{"compound": "Zr2Al2O7 with an amorphous structure", "system": "reaction Al-O + NH3 → Al-NH2 + H-O of one molecule with one Al-O bond, at one 1.78 Å bond picked as typical, with the attacked Al bonded to 5 O, and the leaving O to 2 Al and 1 Zr at angles of 95° and 136° to the bond", "method": "r2SCAN+rVV10", "remark": "barely checked against measurements; a learned potential made the glass; other bonds change too; probably about 0.2 eV too low, to judge by coupled cluster on molecules; the search is unsure in glasses with a metal; the attacked bond doesn't fully break; includes a lasting rearrangement of the glass", "E(TS) − E(free molecule) − E(empty glass) [eV]": 2.64}
{"compound": "clean Cu(111) surface", "system": "reaction Ru(tmm)(CO)3 → Ru(CO)3* + tmm* (Ru(tmm)(CO)3 = tricarbonyl(trimethylenemethane)ruthenium) at a full inhibitor layer of butylamine (bound by BuNH2 → C4H10N* + ½ H2; 6.1 per nm²), 1.48 nm² cell", "method": "optB88-vdW//r2SCAN+rVV10", "remark": "not checked against measurements; a surface atom is drawn up, over an unknown barrier; from a constrained structure, not a true saddle; its electronic state is in doubt", "transition-state energy relative to the separated reactants [eV]": 2.66, "activation barrier relative to the adsorbed state [eV]": 3.06, "ΔE_TS, inhibited minus uninhibited surface, each at its best site [eV]": 2.76}
{"compound": "a-SiO2 (4.1 OH/nm²)", "system": "reaction O-H* + Hf(MeCp)2Me(OMe) → O-Hf(MeCp)2(OMe)* + CH4 (Hf(MeCp)2Me(OMe) = methoxo(methyl)bis(methylcyclopentadienyl)hafnium) at a full inhibitor layer of (dimethylamino)trimethylsilane (bound by SiMe3(NMe2) + H* → SiC3H9* + C2H7N; 2.8 per nm²), 1.45 nm² cell", "method": "r2SCAN+rVV10", "remark": "not checked against measurements; a structure isn't fully relaxed; from a constrained structure, not a true saddle; one patch of a glass that a learned potential made; the slab has a lower form", "transition-state energy relative to the separated reactants [eV]": 2.79, "activation barrier relative to the adsorbed state [eV]": 3.49, "ΔE_TS, inhibited minus uninhibited surface, each at its best site [eV]": 3.52}
{"compound": "Si44N62H26 supercell representing amorphous SiN:H with 20 at% H", "system": "reaction Si-H + NH3 → Si-NH2 + H2 of one molecule with one Si-H bond, lowest found in a search over such bonds", "method": "r2SCAN+rVV10", "remark": "barely checked against measurements; the glass is a bond-switching model; probably about 0.2 eV too low, to judge by coupled cluster on molecules", "E(TS) − E(free molecule) − E(empty glass) [eV]": 0.77}
{"compound": "amorphous SiC:H dielectric whose H atomic fraction is 42% (represented by Si40C44H60)", "system": "reaction Si-Si + H2 → Si-H + H-Si of one molecule with one Si-Si bond, at one 2.29 Å bond picked for a low transition state, with the attacked Si bonded to 2 C and 2 Si, and the leaving Si to 1 H, 2 C and 1 Si at angles of 94°, 107° and 116° to the bond", "method": "PBE0-D3(BJ) on r2SCAN+rVV10 geometries", "remark": "barely checked against measurements; the glass is a bond-switching model; other bonds change too; probably about 0.2 eV too low, to judge by coupled cluster on molecules", "E(TS) − E(free molecule) − E(empty glass) [eV]": 1.56, "activation barrier ΔE‡ referenced to the molecule's most stable precursor state at the bond [eV]": 1.51}
{"compound": "clean Si(001) 2×1", "system": "reaction AsH3(g) → AsH2* + H* (dissociative adsorption; AsH2 goes to the Ga atom and H to the Si atom) at the two atoms of one dimer (bare Si and bare Ga), 2.36 nm² cell", "method": "RPBE//r2SCAN+rVV10", "remark": "r2SCAN+rVV10 missed its lab check on barriers; a lower path may exist", "transition-state energy relative to the separated reactants [eV]": 0.44, "reverse barrier height E_b,rev [eV]": 1.67}
{"compound": "a-HfO2 (6.7 OH/nm²)", "system": "reaction O-H* + HfI4 → O-HfI3* + HI at a full inhibitor layer of acetylacetone (enol) (bound by Hacac + OH* → C5H7O2* + H2O; 3.3 per nm²), less one molecule per cell,, 1.19 nm² cell", "method": "optB88-vdW//r2SCAN+rVV10", "remark": "not checked against measurements; an unconfirmed saddle; one patch of a glass that a learned potential made", "transition-state energy relative to the separated reactants [eV]": -0.17, "activation barrier relative to the adsorbed state [eV]": 1.14, "ΔE_TS, inhibited minus uninhibited surface, each at its best site [eV]": 1.81}
{"compound": "a-Al2O3 (7.2 OH/nm²)", "system": "reaction [CHO2]* + MoO2Cl2 → Cl* + [CHO2]MoO2Cl* at a full inhibitor layer of HCOOH (bound by HCOOH + OH* → CHO2* + H2O; 4.5 per nm²), less one molecule per cell,, 1.11 nm² cell", "method": "HSE06-D3(BJ)//r2SCAN+rVV10", "remark": "not checked against measurements; one patch of a glass that a learned potential made; other bonds change too; the slab has a lower form", "transition-state energy relative to the separated reactants [eV]": -0.03, "activation barrier relative to the adsorbed state [eV]": 0.93, "adsorbed-product state energy with respect to the isolated reactants [eV]": -0.50}
{"compound": "disordered RuO2 on Ru(0001) with an OH density of 3.8 nm⁻² (ruthenium native-oxide model)", "system": "reaction O-H* + Ru(EtCp)2 → O-Ru(EtCp)* + EtCpH (Ru(EtCp)2 = bis(ethylcyclopentadienyl)ruthenium) at a full inhibitor layer of (dimethylamino)trimethylsilane (bound by SiMe3(NMe2) + H* → SiC3H9* + C2H7N; 2.5 per nm²), less one molecule per cell,, 1.57 nm² cell", "method": "r2SCAN+rVV10", "remark": "not checked against measurements; an unconfirmed saddle; its electronic state is in doubt; one patch of a glass that a learned potential made", "transition-state energy relative to the separated reactants [eV]": 1.71, "activation barrier relative to the adsorbed state [eV]": 2.62, "ΔE_TS, inhibited minus uninhibited surface, each at its best site [eV]": 1.43}
{"compound": "clean Pt(111) surface", "system": "reaction Hf(NMe2)4 → Hf(NMe2)3* + NMe2* (Hf(NMe2)4 = tetrakis(dimethylamido)hafnium) at a full inhibitor layer of 3-hexyne (bound by hexyne → C6H9* + ½ H2; 3.0 per nm²), less one molecule per cell,, 1.67 nm² cell", "method": "r2SCAN+rVV10", "remark": "not checked against measurements; an unconfirmed saddle", "transition-state energy relative to the separated reactants [eV]": 0.52, "activation barrier relative to the adsorbed state [eV]": 1.66, "ΔE_TS, inhibited minus uninhibited surface, each at its best site [eV]": 3.90}
{"compound": "clean Co(0001) surface", "system": "reaction Hf(NMe2)4 → C8H23HfN4* + H* (by C-H scission; Hf(NMe2)4 = tetrakis(dimethylamido)hafnium) at a full inhibitor layer of 3-hexyne (bound by hexyne → C6H9* + ½ H2; 3.4 per nm²), less one molecule per cell,, 1.47 nm² cell", "method": "rev-vdW-DF2//r2SCAN+rVV10", "remark": "not checked against measurements", "transition-state energy relative to the separated reactants [eV]": 0.21, "activation barrier relative to the adsorbed state [eV]": 0.92, "adsorbed-product state energy with respect to the isolated reactants [eV]": -0.24}
{"compound": "pristine TiN(100)", "system": "reaction Zr(NMe2)4 → C8H23N4Zr* + H* (by C-H scission, on the surface's metal atoms; Zr(NMe2)4 = tetrakis(dimethylamido)zirconium) at a full inhibitor layer of acetic acid (bound by AcOH → C2H3O2* + ½ H2; 5.6 per nm²), 1.78 nm² cell", "method": "r2SCAN+rVV10", "remark": "not checked against measurements; from a constrained structure, not a true saddle", "transition-state energy relative to the separated reactants [eV]": 2.51, "ΔE_TS, inhibited minus uninhibited surface, each at its best site [eV]": 4.80}
{"compound": "methyl-terminated OSG (SiCOH) with Me/Si ≈ 0.67 (Si27C18O45H54 cell)", "system": "reaction Si-O + HCl → Si-Cl + H-O of one molecule with one Si-O bond, at one 1.64 Å bond picked for a low product, with the attacked Si bonded to 3 O and 1 C, and the leaving O to 2 Si at an angle of 140° to the bond", "method": "r2SCAN+rVV10", "remark": "barely checked against measurements; the glass is a bond-switching model; probably about 0.2 eV too low, to judge by coupled cluster on molecules", "E(TS) − E(free molecule) − E(empty glass) [eV]": 0.98, "activation barrier ΔE‡ referenced to the molecule's most stable precursor state at the bond [eV]": 1.22}
{"compound": "a-BN (sp²)", "system": "reaction B-N + NH3 → B-NH2 + H-N of one molecule with one B-N bond, mean over 3 typical bonds", "method": "PBE0-D3(BJ) on r2SCAN+rVV10 geometries", "remark": "barely checked against measurements; the glass is a bond-switching model; probably about 0.2 eV too low, to judge by coupled cluster on molecules; at some sites the attacked bond doesn't fully break", "E(TS) − E(free molecule) − E(empty glass) [eV]": 1.69}
{"compound": "clean W(110) surface", "system": "reaction HfI4 → HfI3* + I* at a full inhibitor layer of bis(dimethylamino)dimethylsilane (bound by SiMe2(NMe2)2 → SiC4H12N* + C2H6N*; 1.3 per nm²), 1.48 nm² cell", "method": "r2SCAN+rVV10", "remark": "not checked against measurements; the inhibitors move aside, over an unknown barrier; the top may be a constrained point on the way into the layer", "transition-state energy relative to the separated reactants [eV]": 0.39, "ΔE_TS, inhibited minus uninhibited surface, each at its best site [eV]": 5.59}
{"compound": "Cu2O(100) with 5.6 bridging OH per 100 Å² (model for the native oxide on copper)", "system": "reaction Hf(OtBu)4 → Hf(OtBu)3* + OtBu* (with further changes of bonds; Hf(OtBu)4 = tetrakis(tert-butoxo)hafnium), 1.43 nm² cell", "method": "rev-vdW-DF2//r2SCAN+rVV10", "remark": "r2SCAN+rVV10 missed its lab check on barriers; crowded by its periodic images", "transition-state energy relative to the separated reactants [eV]": -0.19}
{"compound": "bare Ru(0001)", "system": "reaction RuO4 → RuO4* (between the inhibitors) at a full inhibitor layer of hexafluoroacetylacetone (enol) (bound by Hhfac → C5HO2F6* + ½ H2; 2.5 per nm²), 1.57 nm² cell", "method": "rev-vdW-DF2//r2SCAN+rVV10", "remark": "not checked against measurements; the top may be a constrained point on the way into the layer", "transition-state energy relative to the separated reactants [eV]": 0.36, "activation barrier relative to the adsorbed state [eV]": 0.59}
{"compound": "a-Ta2O5 (4.7 OH/nm²)", "system": "reaction MoOCl4 → MoOCl3* + Cl* (with one of the surface's O pulled off it and onto the Mo), 1.27 nm² cell", "method": "optB88-vdW//r2SCAN+rVV10", "remark": "r2SCAN+rVV10 missed its lab check on barriers; a lower path may exist; one patch of a glass that a learned potential made; the slab has a lower form", "transition-state energy relative to the separated reactants [eV]": -1.25}
{"compound": "SiO2 (amorphous, Si:OH = 6:1, model formula Si36O75H6)", "system": "reaction Si-OH + HCl → Si-Cl + H2O of one molecule with one Si-OH bond, at one 1.62 Å bond picked as typical, with the attacked Si bonded to 4 O, and the leaving O to 1 H and 1 Si at an angle of 115° to the bond", "method": "rev-vdW-DF2 on r2SCAN+rVV10 geometries", "remark": "barely checked against measurements; the glass is a bond-switching model; probably about 0.2 eV too low, to judge by coupled cluster on molecules; leaves out any barrier to the bond's final parting", "E(TS) − E(free molecule) − E(empty glass) [eV]": 0.93, "activation barrier ΔE‡ referenced to the molecule's most stable precursor state at the bond [eV]": 1.06}
{"compound": "clean Mo(110) surface", "system": "reaction [C4H7O]* + MoCl5 → Cl* + [C4H7O]MoCl4* at a full inhibitor layer of butanal (bound by butanal → C4H7O* + ½ H2; 5.9 per nm²), less one molecule per cell,, 1.54 nm² cell", "method": "rev-vdW-DF2//r2SCAN+rVV10", "remark": "not checked against measurements; from a constrained structure, not a true saddle; the top may be a constrained point on the way into the layer", "transition-state energy relative to the separated reactants [eV]": -0.99}
{"compound": "amorphous Si2N2O with surface coverages of 1.7 nm⁻² for NH2, 3.4 nm⁻² for OH and 3.4 nm⁻² for NH", "system": "reaction N-H* + MoCl5 → N-MoCl4* + HCl, 1.18 nm² cell", "method": "HSE06-D3(BJ)//r2SCAN+rVV10", "remark": "r2SCAN+rVV10 missed its lab check on barriers; its edge-sharing tetrahedra may be unusually reactive; one patch of a glass that a learned potential made; the slab has a lower form", "transition-state energy relative to the separated reactants [eV]": -0.67}
{"compound": "amorphous SiCN:H with a hydrogen content of 39 at.% (simulation cell Si36N22C28H54)", "system": "reaction Si-N + H2O → Si-OH + H-N of one molecule with one Si-N bond, mean over 3 typical bonds", "method": "r2SCAN+rVV10", "remark": "barely checked against measurements; the glass is a bond-switching model; probably about 0.2 eV too low, to judge by coupled cluster on molecules; at some sites the attacked bond doesn't fully break", "E(TS) − E(free molecule) − E(empty glass) [eV]": 1.57, "activation barrier ΔE‡ referenced to the molecule's most stable precursor state at the bond [eV]": 1.96}
{"compound": "Si28B6P4O75 model of BPSG with three B and two P for every 14 Si", "system": "reaction Si-O + H2O → Si-OH + H-O of one molecule with one Si-O bond, mean over 3 typical bonds", "method": "PBE0-D3(BJ) on r2SCAN+rVV10 geometries", "remark": "barely checked against measurements; the glass is a bond-switching model; probably about 0.2 eV too low, to judge by coupled cluster on molecules; at some sites a higher saddle may lie on the way", "E(TS) − E(free molecule) − E(empty glass) [eV]": 1.38}
{"compound": "fluorinated silicate glass (SiOF) containing 7 at.% F (Si36F8O68 cell)", "system": "reaction Si-F + H2O → Si-OH + HF of one molecule with one Si-F bond, at one 1.58 Å bond picked as typical, with the attacked Si bonded to F at 1.58, O at 1.60, O at 1.60 and O at 1.63 Å, and the leaving F to 1 Si", "method": "r2SCAN on r2SCAN+rVV10 geometries", "remark": "barely checked against measurements; the glass is a bond-switching model; probably about 0.2 eV too low, to judge by coupled cluster on molecules", "E(TS) − E(free molecule) − E(empty glass) [eV]": 1.09, "activation barrier ΔE‡ referenced to the molecule's most stable precursor state at the bond [eV]": 1.42}
{"compound": "NH2/NH-terminated amorphous Si3N4 (4.3 NH2/nm², 4.3 NH/nm²)", "system": "reaction N-[C3H7Cl2Si]* + Ru(EtCp)2 → N-Ru(EtCp)* + [C3H7Cl2Si]EtCp (Ru(EtCp)2 = bis(ethylcyclopentadienyl)ruthenium) at a full inhibitor layer of trichloro(propyl)silane (bound by Si(nPr)Cl3 + H* → SiC3H7Cl2* + HCl; 2.6 per nm²), 1.16 nm² cell", "method": "rev-vdW-DF2//r2SCAN+rVV10", "remark": "not checked against measurements; from a constrained structure, not a true saddle; its edge-sharing tetrahedra may be unusually reactive; one patch of a glass that a learned potential made; the slab has a lower form", "transition-state energy relative to the separated reactants [eV]": 5.37, "activation barrier relative to the adsorbed state [eV]": 6.18}
{"compound": "Si30B8O72 model of borosilicate glass with four B for every 15 Si", "system": "reaction B-O + NH3 → B-NH2 + H-O of one molecule with one B-O bond, at one 1.36 Å bond picked for a low transition state, with the attacked B bonded to 3 O, and the leaving O to 1 B and 1 Si at an angle of 141° to the bond", "method": "r2SCAN on r2SCAN+rVV10 geometries", "remark": "barely checked against measurements; the glass is a bond-switching model; probably about 0.2 eV too low, to judge by coupled cluster on molecules", "E(TS) − E(free molecule) − E(empty glass) [eV]": 0.52, "activation barrier ΔE‡ referenced to the molecule's most stable precursor state at the bond [eV]": 1.35}
{"compound": "methyl-terminated OSG (SiCOH) with Me/Si = 1.0 (Si22C22O33H66 cell)", "system": "reaction Si-CH3 + NH3 → Si-NH2 + CH4 of one molecule with one Si-CH3 bond, at one 1.84 Å bond picked for a low transition state, with the attacked Si bonded to 3 O and 1 C, and the leaving C to 3 H and 1 Si at angles of 111°, 111° and 112° to the bond", "method": "r2SCAN on r2SCAN+rVV10 geometries", "remark": "barely checked against measurements; the glass is a bond-switching model; probably about 0.2 eV too low, to judge by coupled cluster on molecules", "E(TS) − E(free molecule) − E(empty glass) [eV]": 1.86, "activation barrier ΔE‡ referenced to the molecule's most stable precursor state at the bond [eV]": 1.97}
{"compound": "amorphous MoO3 with 4.1 OH/nm² (model of the native oxide on Mo)", "system": "reaction [C6H6N]* + MoCl5 → Cl* + [C6H6N]MoCl4 at a full inhibitor layer of aniline (bound by aniline + OH* → C6H6N* + H2O; 2.7 per nm²), less one molecule per cell,, 1.46 nm² cell", "method": "HSE06-D3(BJ)//r2SCAN+rVV10", "remark": "not checked against measurements; a structure isn't fully relaxed; an inhibitor lifts off the surface, over an unknown barrier; from a constrained structure, not a true saddle; its electronic state is in doubt; one patch of a glass that a learned potential made", "transition-state energy relative to the separated reactants [eV]": -0.93, "activation barrier relative to the adsorbed state [eV]": 0.95}